Simulation summary

| compound | space group | case | functional | HSE06 conduction band offset relative to CdTe for the most stable surface [eV] | E_v(CdTe) − E_v (HSE06, lowest-energy facet) [eV] | lower of the HSE06 electron and hole injection barriers from CdTe [eV] |
|---|---|---|---|---|---|---|
| lead aluminate(100) slab | Ama2, orthorhombic | against: CdTe | band alignment (HSE06, as a correction to r²SCAN+rVV10) | 2.3 | 1.06 | 1.06 |